[PBEsol + Kubo-Greenwood] Ta in Im-3m, randomly placed Hf atoms on Ta sites, 12.0 per 100 lattice sites, atoms at rest, averaged over directions: residual electrical resistivity = 11.1 micro-ohm cm, residual resistivity per unit defect concentration = 0.92 μΩ cm per % of sites
[PBEsol + Kubo-Greenwood] RuAl (ruthenium aluminide) in Pm-3m, B atoms randomly occupying interstitial sites, defect-to-lattice-site ratio 2.8:100, frozen ions, orientationally averaged (remark: not checked against measurements): residual electrical resistivity = 8.3 micro-ohm cm, residual resistivity per unit defect concentration = 2.9 μΩ cm per % of sites
[LDA + Kubo-Greenwood on PBEsol geometries] NiSi (nickel monosilicide) in Pnma, randomly distributed substitutional Mo on Ni sites, c = 6.2/100 per lattice site, or 12% relative to Ni sites only, static ions, directional average (remark: a cell changed shape, which a film might not allow): residual electrical resistivity = 159 micro-ohm cm, residual resistivity per unit defect concentration = 25 μΩ cm per % of sites
[PBEsol + Kubo-Greenwood] AlIr in Pm-3m, randomly distributed substitutional W on Ir sites, c = 6.1/100 per lattice site, or 12% relative to Ir sites only, static ions, directional average (remark: spin-orbit coupling, which is left out, would probably raise it): residual electrical resistivity = 82.4 micro-ohm cm, residual resistivity per unit defect concentration = 13 μΩ cm per % of sites
[LDA + Kubo-Greenwood on PBEsol geometries] Al3Sc (scandium trialuminide) in Pm-3m, randomly distributed substitutional Mo on Sc sites, c = 12.0/100 per lattice site, or 48% relative to Sc sites only, static ions, directional average: residual electrical resistivity = 113 micro-ohm cm, residual resistivity per unit defect concentration = 9.4 μΩ cm per % of sites
[LDA + Kubo-Greenwood on PBEsol geometries] W (tungsten) in Im-3m, randomly distributed substitutional Ga on W sites, defect-to-lattice-site ratio 12.0:100, frozen ions, orientationally averaged (remark: spin-orbit coupling, which is left out, would probably raise it): residual electrical resistivity = 111 micro-ohm cm, residual resistivity per unit defect concentration = 9.2 μΩ cm per % of sites
[PBEsol + Kubo-Greenwood] NiAl (nickel monoaluminide) in Pm-3m, randomly distributed substitutional Zr on Al sites, c = 2.8/100 per lattice site, or 6% relative to Al sites only, static ions, directional average: residual electrical resistivity = 25.3 micro-ohm cm, residual resistivity per unit defect concentration = 8.9 μΩ cm per % of sites
[r²SCAN + Kubo-Greenwood on PBEsol geometries] Ir (iridium) in Fm-3m, randomly distributed substitutional Hf on Ir sites, defect-to-lattice-site ratio 2.9:100, frozen ions, orientationally averaged (remark: spin-orbit coupling, which is left out, would probably raise it): residual electrical resistivity = 9.7 micro-ohm cm, residual resistivity per unit defect concentration = 3.4 μΩ cm per % of sites